A neutral vacancy on the hafnium sublattice (V$_\text{Hf}$) (site 1 of 2) in orthorhombic Hf$_{2}$ZrNbN$_{4}$ [Pmm2] (32-atom cell, chemical potentials of the pure elements) was studied in r2SCAN meta-GGA (remark: doubtful), where its formation energy equals 2.03 eV.